According to PBE+D3(BJ), ScB7N8 [Imm2, orthorhombic] has a cell volume per atom of 9.5 Å^3/atom.

According to PET-OMAD-S+D3(BJ) (machine-learned potential), AlBNP [P3m1] (at 5 GPa) has a Hill-averaged shear modulus G_H of 100.9 GPa, an E_Hill of 257.7 GPa, a single-crystal elastic constant C11 of 362.7 GPa, a single-crystal elastic constant C12 of 113.5 GPa, a single-crystal elastic constant C13 of 87.24 GPa and a single-crystal elastic constant C33 of 432.7 GPa.